Simulation summary

ZrSe5 (Cmcm, No. 63)
functional: HSE06+D3(BJ)
formation energy per atom: -0.78 eV per atom